| Compound | Space group | Theory | Result |
|---|---|---|---|
| FeAl2Br8 | C2/m | r2SCAN+U+rVV10 | EFG V_zz (Fe) 21.1 ×10²¹ V/m²; electric field gradient asymmetry η at the iron nucleus 0.25; EFG V_zz (Al) -1.46 ×10²¹ V/m²; electric field gradient asymmetry η at the aluminum nucleus 0.30; size of the Al NMR quadrupolar coupling C_Q 5.18 MHz; highest Al NQR frequency 1.53 MHz |
| thallium barium silver oxide (Tl2Ba2AgO6) | C2/m, No. 12 | DFT (r2SCAN) | EFG V_zz (Tl) -75.0 ×10²¹ V/m²; electric field gradient asymmetry η at the thallium nucleus 0.14; EFG V_zz (Ag) 8.21 ×10²¹ V/m²; electric field gradient asymmetry η at the silver nucleus 0.10; EFG V_zz (Ba) -2.59 ×10²¹ V/m²; electric field gradient asymmetry η at the barium nucleus 0.59 |